Computed values

Task: estimate the r²SCAN+rVV10 result for the HF/α-Al2O3(1-102) adsorption system (1.6 molecules nm⁻², initially clean surface) (simulation cell with a 1.22 nm² cross-section parallel to the surface) (remark: from a provisional projection).
Answer: mean ICOHP of the intact back bonds to Al before the modification (surface O bonded to 1 H of the added atoms) -5.51 eV and mean ICOHP of the intact back bonds to Al after the modification (surface O bonded to 1 H of the added atoms) -3.94 eV